DFT results

formula  symmetry  system  method  remark  result
amorphous SiO2 with 4.1 F per nm²  -  etch step (*O)2SiF2 + F(g) → (*O)SiF3 + *O• (F• breaking the Si-O back bond, from the Si side), at a site where one Si atom starts bonded to F at 1.56, F at 1.58, O at 1.60, O at 1.61 Å, 1.45 nm² cell  HSE06-D3(BJ)//r2SCAN+rVV10  not checked against measurements; one patch of a glass that a learned potential made; one site of one small amorphous model; the surface is metastable, as it has a lower form  adsorption energy before reaction (negative if bound) -0.03 eV; reaction energy referenced to the separated reactants -0.68 eV
reaction ScCl$_{3}$(CO)(g) → ScCl$_{2}$(CO)(g) + Cl(g)  -  -  r2SCAN-D4//ωB97X-D3(BJ)  not checked against measurements  BDE at 0 K 4.64 eV
α-alumina  R$\bar{3}$c, No. 167  arsenic atom occupying an oxygen lattice site, charge 0, spin 1/2, about C2 symmetry, nucleus: O with 4 Al at 1.86 to 2.05 Å, 2.74 Å from the atom with the most spin, mean of 2 alike  r2SCAN on HSE06 geometries  in a test radical the isotropic part was over 25% off the all-electron value  ¹⁷O hyperfine coupling (A$_{xx}$ + A$_{yy}$ + A$_{zz}$)/3 -13.8 MHz; ¹⁷O axial hyperfine parameter b with A∥ = a + 2b -5.03 MHz
Cl⁺ fragment ion production via e⁻ + TaCl$_{5}$(NH$_{3}$) → TaCl$_{4}$(NH$_{3}$) + Cl⁺ + 2e⁻ in the gas phase  -  -  B2GP-PLYP-D3(BJ)//ωB97X-D3(BJ)  not checked against measurements  thermochemical onset at 0 K 16.74 eV
gaseous SiCpF  -  name: (cyclopentadienyl)fluorosilicon  ωB97M-V//ωB97X-D3(BJ)  not checked against measurements  ionization energy without geometry relaxation 9.10 eV; adiabatic ionization energy (AIE) 8.30 eV
gas-phase reaction Mo(OiPr)4 → Mo(OiPr)3 + OiPr  -  -  a collision-limit estimate on ωB97M-V//PBE0-D3(BJ)  not checked against measurements; a ground state's spin is unsure  upper limit of log10 k∞ (k∞ in s⁻¹) at 200 °C -15.2; upper limit of log10 k∞ (k∞ in s⁻¹) at 300 °C -9.0; upper limit of log10 k∞ (k∞ in s⁻¹) at 400 °C -4.6
clean GaN(0001)-2×2 with Ga adatoms, strained by −3.0% in its plane  -  neutral In atom on Ga's site, periodic surface cell, 0.99 nm²  HSE06-D3(BJ)//r2SCAN+rVV10  r2SCAN+rVV10 missed its lab check  segregation energy from the fifth atomic layer to an adatom's place (negative if favourable) -1.72 eV; segregation energy from the fifth atomic layer to the top atomic layer (a site that bears an adatom) (negative if favourable) -0.88 eV; segregation energy from the fifth atomic layer to the top atomic layer (a threefold site) (negative if favourable) -0.65 eV; fifth-to-third atomic layer segregation energy ΔE$_{seg}$ (negative when energetically favored) -0.01 eV
the aqueous cleavage of the Sn-O bond of Sn(OH)3-OSn(OH)3 (a cluster model of SnO2) by F⁻  -  2 further explicit waters, etchant at 1 mol/L, a path on which the metal first binds the new group  ωB97M-V/SMD//B3LYP-D4  this method missed its lab check; includes the metal's uptake of water; the metal may hold too few waters; forms with a further bridge, which can be much lower, were left out  complexation free energy at 25 °C (reactant complex minus separated reactants) -63.9 kJ mol⁻¹; Gibbs energy of activation for TS1 measured from the separated reactants (Sn-F formation and H transfer, 25 °C) -53.5 kJ mol⁻¹; free energy at 25 °C of the intermediate with the bond unbroken and a new non-aqua ligand on the metal centre, relative to the isolated reactants -111.5 kJ mol⁻¹; free energy of the second transition state (Sn–O bond breaking) relative to the isolated reactants at 25 °C -66.6 kJ mol⁻¹; G$_{rel}$ of the product complex (25 °C, reference: infinitely separated reactants) -74.9 kJ mol⁻¹
gaseous MoCp(OMe)2  -  name: (cyclopentadienyl)dimethoxomolybdenum  ωB97X-D3(BJ)  -  q$_{Hirshfeld}$(Mo) 0.51 e; cyclopentadienyl Hirshfeld charge q(Cp) -0.09 e; stockholder (Hirshfeld) charge per MeO ligand -0.22 e; unpaired spin population on molybdenum from Hirshfeld analysis 0.73; Hirshfeld spin population ρ$_{s}$(Cp) 0.11; integrated Hirshfeld spin density on each methoxo ligand 0.08
monoclinic gallium oxide  -  antimony atom occupying a gallium lattice site, Ga(oct) site, charge state 0, [defect] = 1 × 10²⁰ cm⁻³, directional average  PBEsol (partly with r2SCAN force constants) + T-matrix and Boltzmann transport  the same calculation in r2SCAN missed its lab check  κ$_{L}$ (300 K, defect mass perturbation only) 16.2 W m-1 K-1; κ$_{L}$ (300 K, defect IFC perturbation only) 13.1 W m-1 K-1
chlorine–tungsten neutral-atom pair in isolation  -  different orbitals for different spins, lowest state found  scalar-relativistic CCSD(T)  unlike r2SCAN's  2M_S at R = 1.8 Å 3
Ru_5 cluster on the clean MgO(100) surface  -  non-reacted adsorption configuration  rev-vdW-DF2  the same calculation in r2SCAN+rVV10 missed its lab check; the flat form isn't level  energy of the heaped or upright form less the flat-lying form -1.55 eV